Computed values

Within r²SCAN+rVV10, AuRb4BrCl2 (I4/mmm, #139) is found to have a n(Rb 4p) per atom summed over filled states of 6.0, an occupied Rb 4p band centre relative to the VBM of -9.68 eV, a n(Au 5d) per atom summed over filled states of 10, an occupied Au 5d band centre relative to the VBM of -1.20 eV, a n(Br 4p) per atom summed over filled states of 5.8 and an occupied Br 4p band centre relative to the VBM of -1.54 eV.

ZrY3K3S8 (R-3m, #166) was studied in r²SCAN+rVV10 shifted to the HSE06 gap, where its n(E ⊥ c) at 589 nm equals 2.40 and its c-axis refractive index at 589 nm equals 2.20.

PaFeKO5 (C2/c, #15) was studied in r²SCAN+U shifted to the HSE06 gap, where its n(0) equals 2.20, its ε_inf equals 4.85, its refractive index at 589 nm equals 2.43, its double refraction at long wavelengths equals 0.312, its birefringence at 589 nm equals 0.793 and its direct optical absorption onset E_onset at 1 μm⁻¹ equals 1.76 eV.

Within DFT (r2SCAN), Ir2ZrIn (I4/mmm) is found to have a n(Ir 5d) per atom summed over filled states of 8.0, a centroid of the occupied Ir 5d PDOS (EF = 0) of -2.87 eV, a n(Zr 4d) per atom summed over filled states of 2.9, a centroid of the occupied Zr 4d PDOS (EF = 0) of -3.26 eV, a n(In 5s) per atom summed over filled states of 1.1 and a centroid of the occupied In 5s PDOS (EF = 0) of -6.98 eV.

PdRu3Ti4 (Pmmm, #47) was studied in DFT (r2SCAN), where its minimum Ti–Ru interatomic distance equals 2.61 angstrom and its minimum Ti–Pd interatomic distance equals 2.68 angstrom.

Within DFT (r2SCAN), PdAg4Zn5 (P4/mmm) is found to have a bulk modulus B of 115 GPa.

Zn6AuPt (R-3m, #166) was studied in DFT (r2SCAN), where its hyperbolic window width equals 0.00 eV and its avg. Im ε_inter for λ from 800 to 2500 nm equals 14.

RuMn2Sr3O9 (P-3m1, #164) was studied in r²SCAN+U, where its ρλ along the worst axis equals 50.7 ×10⁻¹⁶ Ω m² and its degree of spin polarization of the current equals 100 %.

Within DFT (r2SCAN), NpNa2RbO5 (Immm, #71) is found to have a V/N of 16 Å3/atom.

Al2InPd3 (P4/mmm, #123) was studied in DFT (r2SCAN), where its interband contribution to ε2 at 0.5 eV equals 19, its interband contribution to ε2 at 0.75 eV equals 12, its interband contribution to ε2 at 1 eV equals 11, its interband contribution to ε2 at 1.25 eV equals 8.1, its interband contribution to ε2 at 1.5 eV equals 6.0 and its interband contribution to ε2 at 2 eV equals 4.4.

Within hybrid DFT (HSE06), Fe5Ge3O12 (Fdd2) is found to have a theoretical E_gap of 1.6 eV.

PtVS2 (R-3m) was studied in DFT (r2SCAN), where its ΔEf equals -0.8 eV per atom.

antiperovskite AlTb3C was studied in DFT (r2SCAN), where its electric field gradient (EFG) Vzz at aluminum nuclei equals 0.00 ×10²¹ V/m² and its electric field gradient (EFG) Vzz at carbon nuclei equals 0.00 ×10²¹ V/m².

Within DFT (r2SCAN), Ag4BaSe3 (Cmcm, #63) is found to have an electron mass parallel to the a-axis of 0.15 m0, a me* along c of 0.19 m0 and an electron effective mass along [010] of 0.40 m0.

Within DFT (r2SCAN), CuCoTi (Cmcm, #63) is found to have an interband contribution to ε2 at 3 eV of 17 and an interband contribution to ε2 at 5 eV of 7.5.

La3PtIn3Ge2 (P-62m) was studied in DFT (r2SCAN), where its reflectivity (450 nm) equals 53 %, its reflectivity (550 nm) equals 51 %, its reflectivity (633 nm) equals 55 % and its reflectivity (650 nm) equals 54 %.

Al2NiTa6 (P-62m, #189) was studied in DFT (r2SCAN), where its real permittivity ε′ at 633 nm equals 5.5 and its imaginary part of the dielectric constant at a wavelength of 633 nm equals 26.

Within DFT (r2SCAN), Ir2VTi5 (P-4m2, #115) is found to have a Ti 3d contribution to N(EF) in states per eV per Ti atom of 0.82, a V 3d contribution to N(EF) in states per eV per V atom of 0.92 and an Ir 5d contribution to N(EF) in states per eV per Ir atom of 0.26.

V2SiO7 (Pa-3, #205) was studied in DFT (r2SCAN), where its average net Bader charge per V atom equals 2.34 e, its average net Bader charge per Si atom equals 3.37 e and its average net Bader charge per O atom equals -1.15 e.

Within r²SCAN+rVV10, HgCaBr2 (R-3m, #166) is found to have an energy separation between the two highest valence bands of 2.29 eV.

Ga3Ni2La (Cmcm, #63) was studied in DFT (r2SCAN), where its reflectivity (450 nm) equals 48 %, its reflectivity (550 nm) equals 53 %, its reflectivity (633 nm) equals 53 % and its reflectivity (650 nm) equals 53 %.

La3Mg2Pt2AuIn (Amm2) was studied in DFT (r2SCAN), where its g(EF) equals 0.71 per eV per atom.

pentlandite-type PdCo8S8 was studied in DFT (r2SCAN), where its volume-specific absorption cross-section σ_abs/V of a small sphere in H₂O (400–700 nm) equals 19 μm²/μm³ and its volume-specific absorption cross-section σ_abs/V of a small sphere in H₂O (700–1350 nm) equals 5.0 μm²/μm³.

Within DFT (r2SCAN), Mg2SiO4 (Cmc21) is found to have an electron mass parallel to the a-axis of 0.34 m0, an electron effective mass along [010] of 0.42 m0 and a me* along c of 0.43 m0.